Calculated properties

formula & symmetry & case & method & remark & ΔEB(Ti 2p) relative to Ti_Hf (q = 0) [eV] \\
\hline
HZO & Pc & Ti_Hf–Sc_Hf, polar orthorhombic phase, Hf and Zr in alternate (001) planes, charge -1, atom: Ti with 7 O at 1.83 to 2.44 Å, part of the defect & PBEsol ΔSCF on r²SCAN geometries & such values missed their lab check, which had only other elements & -0.25 \\